First-principles data

The (0001) surface plane of palladium telluride (Pd3Te2) [R32] (7.9 Å thick film) was studied in r2SCAN+rVV10, where its E_surf equals 1.29 J m⁻².
AlGaS2F2 [Pm] was studied in HSE06+D3, where its cell volume per atom equals 19.4 Å³/atom.
Within HSE06 hybrid DFT, Sn5SiN8 [R-3m] (remark: doubtful) is found to have an E_f of 0.11 eV atom⁻¹.
Within HSE06 hybrid DFT, the intermetallic Mn2Fe3Pt2Ni3 (1 1 0) surface [P4mm] (3.7 Å thick film) (remark: not the ground state; doubtful) is found to have a spin polarisation near the Fermi level of -0.90 %.
Within GAM, lanthanum iridium arsenide (LaIrAs2) [R-3m] (remark: doubtful: it includes the strain energy of another functional's geometry) is found to have an E_f of -0.49 eV atom⁻¹.
Zn substituting for Ga (site 2 of 2) in CaGa4O7 [C2/c] (1 in 8) was studied in r2SCAN meta-GGA, where its substitution energy E_sub equals 3.53 eV.
Within PET-OMAD-S (machine-learned potential), Ga6Al3As5TeSb3 [Cm] (two solute atoms near each other) (remark: doubtful: the cells may differ in a second way, such as a distortion that only some of them made, so their differences needn't come from the stated change) is found to have an energy change ΔE on forming the pair from isolated defects of 0.452 eV.
Within WC, rubidium indium tungsten oxide (RbInW2O8) [P-3m1] is found to have a calculated width of the largest electronic gap close to E_F of 4.471 eV and a calculated energy separation between the highest filled and lowest empty states of 4.471 eV.